## gaseous InMe2(O2CH), name: (formato)dimethylindium
binary-encounter-Bethe (BEB) theory on G0W0 levels//ωB97X-D3(BJ) results
remark: this method missed its lab check
peak total electron-impact ionization cross section: 15.9 Å²

## gaseous Se(NH2)(NEt2), name: amido(diethylamido)selenium
binary-encounter-Bethe (BEB) theory on G0W0 levels//ωB97X-D3(BJ) results
remark: this method missed its lab check
peak total electron-impact ionization cross section: 21.7 Å²

## gaseous CF4, name: carbon tetrafluoride
binary-encounter-Bethe (BEB) theory on G0W0 levels//ωB97X-D3(BJ) results
remark: this method missed its lab check
peak total electron-impact ionization cross section: 5.97 Å²

## gaseous Ge(OH)(iPr-amd), name: (N,N'-diisopropylacetamidinato)(hydroxo)germanium
binary-encounter-Bethe (BEB) theory on G0W0 levels//ωB97X-D3(BJ) results
remark: this method missed its lab check
peak total electron-impact ionization cross section: 32.6 Å²

## gaseous C4H2, name: butadiyne
binary-encounter-Bethe (BEB) theory on G0W0 levels//ωB97X-D3(BJ) results
remark: this method missed its lab check
peak total electron-impact ionization cross section: 8.30 Å²

## gaseous ZnEt(iBu), name: ethyl(isobutyl)zinc
binary-encounter-Bethe (BEB) theory on Hartree-Fock orbitals with an ωB97M-V threshold results
remark: this method missed its lab check
peak total electron-impact ionization cross section: 19.2 Å²

## gaseous Hf(NMe2)2(NEtMe), name: bis(dimethylamido)(ethylmethylamido)hafnium
binary-encounter-Bethe (BEB) theory on G0W0 levels//ωB97X-D3(BJ) results
remark: not checked against measurements
peak total electron-impact ionization cross section: 35.2 Å²
electron energy at the peak of the ionization cross section: 70 eV

## gaseous InH(NMe3), name: hydrido(trimethylamine)indium
binary-encounter-Bethe (BEB) theory on G0W0 levels//ωB97X-D3(BJ) results
remark: this method missed its lab check
peak total electron-impact ionization cross section: 17.2 Å²